Simulation summary

Calculations on tris(dimethylamino)silane adsorbed on a full inhibitor layer of (dimethylamino)trimethylsilane (bound by SiMe3(NMe2) + H* → SiC3H9* + C2H7N; 2.8 per nm²), less one molecule per cell, on amorphous SiO2 with 4.1 OH per 100 Å² of surface (1.45 nm² of surface per supercell) with transition-state theory on optB88-vdW//r2SCAN+rVV10 (remark: not checked against measurements; one patch of a glass that a learned potential made; the slab has a lower form; with estimated vibrations) yield an Arrhenius desorption activation energy of the intact molecule at 250 °C of 0.87 eV, a log10[k_des,mol (s⁻¹)] at 150 °C of 8.0, a log10[k_des,mol (s⁻¹)] at 250 °C of 10.0 and a log10[k_des,mol (s⁻¹)] at 350 °C of 11.3.